{"compound": "gaseous CaMe2⁻", "system": "doublet, anion of: dimethylcalcium", "method": "ωB97X-D3(BJ)", "Ca-C distance (center to ligand) [Å]": 2.446, "C-Ca-C angle [degrees]": 116}